Calculated properties

compound & symmetry & case & method & remark & result \\
\hline
Zr-Al compound ZrAl & Cmcm, orthorhombic & off-stoichiometric, +0.2 at.% Zr & RPBE + transition-state theory with r2SCAN vibrations & the same calculation in r2SCAN missed its lab check on diffusion in compounds; a lower path may exist & Arrhenius activation energy of the a-axis net-transport diffusion coefficient (not the tracer one) of Al at 300 °C 2.67 eV; log10 of the mass-transport (non-tracer) diffusion coefficient of Al along the a axis in cm²/s at 100 °C -39.5; log10 of the mass-transport (non-tracer) diffusion coefficient of Al along the a axis in cm²/s at 300 °C -27.0; log10 of the mass-transport (non-tracer) diffusion coefficient of Al along the a axis in cm²/s at 400 °C -23.5 \\
Al-Mo compound Al$_8$Mo$_3$ & C2/m, monoclinic & 0.2 at.% Mo-rich, unit cell with β = 101° & PBEsol + transition-state theory with r2SCAN vibrations & the same calculation in r2SCAN missed its lab check on diffusion in compounds; a lower path may exist & activation energy for net-transport (non-tracer) diffusion of Al along the c axis at 300 °C 2.68 eV; log₁₀ of the c-axis Al diffusivity for net mass transport (not the tracer diffusivity) in cm²/s at 100 °C -39.3; log₁₀ of the c-axis Al diffusivity for net mass transport (not the tracer diffusivity) in cm²/s at 300 °C -26.7; log₁₀ of the c-axis Al diffusivity for net mass transport (not the tracer diffusivity) in cm²/s at 400 °C -23.2 \\
Al-W compound Al$_5$W & P6$_3$22, hexagonal & off-stoichiometric, +0.2 at.% W & PBEsol + transition-state theory with r2SCAN vibrations & the same calculation in r2SCAN missed its lab check on diffusion in compounds; a lower path may exist & E$_a$ of Al net-transport diffusivity (not tracer) at 300 °C, ⊥ c 1.74 eV; log10 D of Al (D in cm²/s, net transport, not tracer) at 100 °C, perpendicular to the c axis -25.5; log10 D of Al (D in cm²/s, net transport, not tracer) at 300 °C, perpendicular to the c axis -17.3; log10 D of Al (D in cm²/s, net transport, not tracer) at 400 °C, perpendicular to the c axis -15.0 \\
Pt-Al compound Pt$_2$Al$_3$ & P$\bar{3}$m1, trigonal & off-stoichiometric, +0.2 at.% Pt & PBEsol + transition-state theory with r2SCAN vibrations & the same calculation in r2SCAN missed its lab check on diffusion in compounds; a lower path may exist & activation energy for net-transport (non-tracer) diffusion of Al along the c axis at 300 °C 2.32 eV; log₁₀ of the c-axis Al diffusivity for net mass transport (not the tracer diffusivity) in cm²/s at 100 °C -32.6; log₁₀ of the c-axis Al diffusivity for net mass transport (not the tracer diffusivity) in cm²/s at 300 °C -22.2; log₁₀ of the c-axis Al diffusivity for net mass transport (not the tracer diffusivity) in cm²/s at 400 °C -19.1 \\
Al3Zr & I4/mmm & 0.2 at.% excess Zr, D023 structure & r2SCAN + transition-state theory with r2SCAN vibrations & this method missed its lab check on diffusion in compounds; a lower path may exist & E$_a$ of Al net-transport diffusivity (not tracer) at 300 °C, ⊥ c 2.18 eV; log10 D of Al (D in cm²/s, net transport, not tracer) at 100 °C, perpendicular to the c axis -32.1; log10 D of Al (D in cm²/s, net transport, not tracer) at 300 °C, perpendicular to the c axis -21.9; log10 D of Al (D in cm²/s, net transport, not tracer) at 400 °C, perpendicular to the c axis -19.1; basal-plane Arrhenius prefactor of the net-transport diffusivity of Al, not tracer 0.002 cm²/s; activation volume for net-transport (non-tracer) diffusion of Al in the basal plane 0.74 atomic volumes \\
Al2Ti & Cmmm & 0.2 at.% excess Ti, with the a axis shorter than b & PBEsol + transition-state theory with r2SCAN vibrations & the same calculation in r2SCAN missed its lab check on diffusion in compounds; a lower path may exist & Arrhenius activation energy of the a-axis net-transport diffusion coefficient (not the tracer one) of Al at 300 °C 2.43 eV; log10 of the mass-transport (non-tracer) diffusion coefficient of Al along the a axis in cm²/s at 100 °C -35.2; log10 of the mass-transport (non-tracer) diffusion coefficient of Al along the a axis in cm²/s at 300 °C -23.8; log10 of the mass-transport (non-tracer) diffusion coefficient of Al along the a axis in cm²/s at 400 °C -20.6 \\
Au-Al compound AuAl & P2$_1$/m, monoclinic & stoichiometric compound, cell setting with β = 92° & r2SCAN + transition-state theory with r2SCAN vibrations & this method missed its lab check on diffusion in compounds; a lower path may exist & activation energy for net-transport (not tracer) diffusion of Al along the b axis at 300 °C 1.49 eV; log10 D_Al (cm²/s) at 100 °C, ∥ b, net transport, not tracer -21.3; log10 D_Al (cm²/s) at 300 °C, ∥ b, net transport, not tracer -14.3; log10 D_Al (cm²/s) at 400 °C, ∥ b, net transport, not tracer -12.4; frequency factor D$_0$ of the aluminum net-transport diffusivity (not the tracer value), b-axis direction 0.07 cm²/s; b-axis diffusion activation volume of Al for net transport, not tracer diffusion 0.74 atomic volumes \\
Ru-Al compound Ru$_2$Al$_3$ & I4/mmm, tetragonal & off-stoichiometric, +0.2 at.% Ru & RPBE + transition-state theory with r2SCAN vibrations & the same calculation in r2SCAN missed its lab check on diffusion in compounds; a lower path may exist; uses lower magnetic states in which it wasn't relaxed & activation energy for net-transport (non-tracer) diffusion of Al along the c axis at 300 °C 3.12 eV; log₁₀ of the c-axis Al diffusivity for net mass transport (not the tracer diffusivity) in cm²/s at 100 °C -43.1; log₁₀ of the c-axis Al diffusivity for net mass transport (not the tracer diffusivity) in cm²/s at 300 °C -28.4; log₁₀ of the c-axis Al diffusivity for net mass transport (not the tracer diffusivity) in cm²/s at 400 °C -24.3 \\
titanium trialuminide (Al$_3$Ti) & I4/mmm, tetragonal & D0_22 structure, 0.2 at.% excess Ti & r2SCAN + transition-state theory with r2SCAN vibrations & this method missed its lab check on diffusion in compounds & E$_a$ of Al net-transport diffusivity (not tracer) at 300 °C, ⊥ c 2.97 eV; log10 D of Al (D in cm²/s, net transport, not tracer) at 100 °C, perpendicular to the c axis -41.7; log10 D of Al (D in cm²/s, net transport, not tracer) at 300 °C, perpendicular to the c axis -27.7; log10 D of Al (D in cm²/s, net transport, not tracer) at 400 °C, perpendicular to the c axis -23.8; basal-plane Arrhenius prefactor of the net-transport diffusivity of Al, not tracer 0.03 cm²/s; activation volume for net-transport (non-tracer) diffusion of Al in the basal plane 0.88 atomic volumes \\